First-principles data

Within r²SCAN+rVV10, cubic CsK2Sb is found to have a mean Bader charge on cesium atoms of 0.62 e, a mean Bader charge on potassium atoms of 0.71 e and a mean Bader charge on antimony atoms of -2.05 e.
Within HSE06, Cs2NiRh2Se4 (Fmmm) is found to have a theoretical minimum direct band gap of 1.57 eV.
Ti3V3Au2 (Pmm2) was studied in r2SCAN, where its 3d orbital population per Ti atom (occupied states) equals 3.0, its barycentre of the filled part of the Ti 3d band referenced to the Fermi energy equals -1.41 eV, its 3d orbital population per V atom (occupied states) equals 4.0, its barycentre of the filled part of the V 3d band referenced to the Fermi energy equals -1.28 eV, its 5d orbital population per Au atom (occupied states) equals 9.4 and its barycentre of the filled part of the Au 5d band referenced to the Fermi energy equals -5.69 eV.
Within r²SCAN shifted to the HSE06 gap, CaZnSnAs2 (Cmc21) is found to have a n (E ∥ a, λ = 589 nm) of 4.58, a n (E ∥ b, λ = 589 nm) of 4.30 and a RI at 589 nm (along c) of 5.12.